{"compound": "[1-210](30-31) STGB of hcp Ti", "method": "r²SCAN", "remark": "r2SCAN puts another bulk phase lower; may depend on the cell's size", "r_void,max (void center to nearest nucleus) [angstrom]": 2.12}